{"compound": "rhombohedral Fe₈KS₃₂Sc₁₅", "space_group": "R3̄m, rhombohedral", "method": "r2SCAN", "remark": "the magnetic order is undecided", "net moment [μB/atom]": 0.0}
{"compound": "monoclinic AsInRb", "space_group": "P2₁/c, monoclinic", "method": "r2SCAN+rVV10", "net moment [μB/atom]": 0.0}
{"compound": "tetragonal Br₃LiY₂", "space_group": "I4/mmm, tetragonal", "method": "r2SCAN", "net moment [μB/atom]": 0.0}
{"compound": "rhombohedral Ga₃Ge₄Pt₄", "space_group": "R3m, rhombohedral", "method": "r2SCAN", "net moment [μB/atom]": 0.0}
{"compound": "Sr5BiCuTi5O18", "space_group": "P3", "method": "r2SCAN", "remark": "the magnetic order is undecided", "net moment [μB/atom]": 0.1}
{"compound": "orthorhombic CdS₂", "space_group": "Pnnm, orthorhombic", "method": "r2SCAN+rVV10", "net moment [μB/atom]": 0.0}
{"compound": "monoclinic InLiO₂", "space_group": "C2/m, monoclinic", "method": "r2SCAN", "net moment [μB/atom]": 0.0}
{"compound": "triclinic Lu₁₅O₄₈TaTcW₇", "space_group": "P1, triclinic", "method": "r2SCAN", "remark": "the magnetic order is undecided", "net moment [μB/atom]": 0.0}